Calculated properties

Compound, Space group, Case, Method, Remark, Result
Ba2TiMoO6, No. 139, "neutral point defect V_O, supercell size: 30 atoms, reference: pure elements", HSE06, doubtful: it includes the strain energy of another functional's geometry, E_form 5.91 eV
Ni3Sb, No. 139, "(100) slab, 5.5 Å thick layer", PBEsol, -, work function Φ 4.68 eV
Na2BiSbTe4, No. 10, "neutral point defect V_Te (next to 2 Bi, 3 Na and 1 Sb), 32-atom simulation cell", HSE06, -, calculated largest gap near E_F 0.986 eV; calculated energy of the lowest unoccupied state relative to the highest occupied state 0.986 eV
FePt4Ni4, I4/mmm, "neutral Ni vacancy, 27-atom cell, from the pure elements", MACE-MPA-0 (machine-learned potential), -, E_form 1.34 eV
ReCr2O6, P42/mnm, "(101) surface, 8.0 Å film", HSE06, -, net magnetization 0.78 μB/atom
Pt3NiAl5, No. 156, -, r²SCAN, -, unit-cell parameter a 4.147 Å; c-axis lattice parameter 10.10 Å
Ag2CdSnS3Se, No. 8, -, TASK, -, average electron effective mass 0.19 m_e
AgIn5, No. 140, "point defect Pb_In (9-fold site), substituted fraction x = 1/20", HSE06, doubtful, ΔE_sub 0.20 eV
Y6ScInN8, P2/m, "neutral Y vacancy (site 4 of 4), 32-atom cell, from the pure elements", LDA, doubtful: it includes the strain energy of another functional's geometry, E_form 9.90 eV
Zr3AlN, No. 63, "point defect Hf_Zr (14-fold site), substituted fraction x = 1/18", r2SCAN+SOC, doubtful: it includes the strain energy of another functional's geometry, ΔE_sub 0.09 eV
Ti2Rh2CoCuAl2, No. 115, "point defect Ge_Al, substituted fraction x = 1/8", PBEsol, -, DOS within ~0.4 eV of E_F 0.624 states/eV per atom; spin polarization P close to the Fermi level 14.27 %; net spin magnetic moment per cell 5.154 μ_B; largest atomic spin magnetic moment 1.049 μ_B
ordered Rb2Al0.5InGa0.5As2O, No. 1, -, SevenNet-l3i5 (machine-learned potential), -, ΔE_f -0.83 eV atom⁻¹